Computed values

| Compound | Symmetry | Method | Result |
|---|---|---|---|
| Ta2NbB2 | P4/mbm | r²SCAN | average Bader charge of Ta 1.07 e; average Bader charge of Nb 0.58 e; average Bader charge of B -1.36 e |
| LaScGa2 | Fm-3m, #225 | r²SCAN | average Bader charge of La 1.15 e; average Bader charge of Sc 1.40 e; average Bader charge of Ga -1.27 e |
| Sc6NbTe2 | P-62m, #189 | r²SCAN | average Bader charge of Sc 1.20 e; average Bader charge of Nb -3.62 e; average Bader charge of Te -1.78 e |
| C5H3ClCuNS | P21/c | r2SCAN+rVV10 | average Bader charge of Cu 0.58 e; average Bader charge of C 0.19 e; average Bader charge of N -1.29 e; average Bader charge of H 0.10 e; average Bader charge of S -0.29 e; average Bader charge of Cl -0.25 e |
| Tb2Rh3Si5 | C2/c, #15 | r²SCAN | average Bader charge of Tb 1.62 e; average Bader charge of Rh -1.30 e; average Bader charge of Si 0.14 e |
| LaCrSi2 | Cmcm, #63 | r²SCAN | average Bader charge of La 1.43 e; average Bader charge of Cr 0.46 e; average Bader charge of Si -0.94 e |
| Y2HfS5 | Pnma | r²SCAN | average Bader charge of Y 2.03 e; average Bader charge of Hf 2.25 e; average Bader charge of S -1.26 e |
| YIn2Al | P4/mmm, #123 | r²SCAN | average Bader charge of Y 1.41 e; average Bader charge of In -0.57 e; average Bader charge of Al -0.28 e |
| orthorhombic caesium lead bromide | - | r2SCAN+rVV10 | average Bader charge of Cs 0.84 e; average Bader charge of Pb 1.18 e; average Bader charge of Br -0.68 e |
| Sr2MnGaO5 | Fmmm | r2SCAN+U | average Bader charge of Sr 1.61 e; average Bader charge of Mn 1.81 e; average Bader charge of Ga 1.83 e; average Bader charge of O -1.37 e |
| Sr4Pd4O11 | Pm, #6 | r²SCAN | average Bader charge of Sr 1.62 e; average Bader charge of Pd 1.27 e; average Bader charge of O -1.05 e |
| C5H9N3S | P-1, #2 | r2SCAN+rVV10 | average Bader charge of C 0.29 e; average Bader charge of H 0.19 e; average Bader charge of N -1.00 e; average Bader charge of S -0.15 e |
| YFe5Ga7 | Imm2 | r²SCAN | average Bader charge of Y 1.62 e; average Bader charge of Fe -0.08 e; average Bader charge of Ga -0.17 e |
| Pd2PtB | Pmmn, #59 | r²SCAN | average Bader charge of Pd -0.02 e; average Bader charge of Pt -0.41 e; average Bader charge of B 0.45 e |
| Ba5Pt2O9(O2) | C2/c, #15 | r²SCAN | average Bader charge of Ba 1.60 e; average Bader charge of Pt 1.69 e; average Bader charge of O -1.03 e |
| MnInHfS3 | Cmcm, #63 | r²SCAN | average Bader charge of Mn 0.99 e; average Bader charge of In 0.56 e; average Bader charge of Hf 2.12 e; average Bader charge of S -1.22 e |
| Zr6GeP2 | P-62m, #189 | r²SCAN | average Bader charge of Zr 0.99 e; average Bader charge of Ge -1.99 e; average Bader charge of P -1.99 e |
| La3ZrO | Pm-3m, #221 | r2SCAN+rVV10 | average Bader charge of La 0.74 e; average Bader charge of Zr -0.76 e; average Bader charge of O -1.45 e |
| Li4UO5 | I4/m | r²SCAN | average Bader charge of Li 0.90 e; average Bader charge of U 2.91 e; average Bader charge of O -1.30 e |
| TlCo3O6 | C2/m, #12 | r2SCAN+U | average Bader charge of Tl 1.62 e; average Bader charge of Co 1.50 e; average Bader charge of O -1.02 e |
| Ba2CaAg2 | P4/mbm, #127 | r²SCAN | average Bader charge of Ba 1.03 e; average Bader charge of Ca 0.66 e; average Bader charge of Ag -1.36 e |
| Hf2Ni2InSb | I-42d, #122 | r²SCAN | average Bader charge of Hf 1.59 e; average Bader charge of Ni -1.16 e; average Bader charge of In -0.30 e; average Bader charge of Sb -0.56 e |
| C14H4N4O2S2 | P21/c, #14 | r2SCAN+rVV10 | average Bader charge of C 0.29 e; average Bader charge of H 0.13 e; average Bader charge of O -1.15 e; average Bader charge of N -1.34 e; average Bader charge of S 1.56 e |
| NaMnBr3 | R-3 | r2SCAN+U+rVV10 | average Bader charge of Na 0.87 e; average Bader charge of Mn 1.37 e; average Bader charge of Br -0.75 e |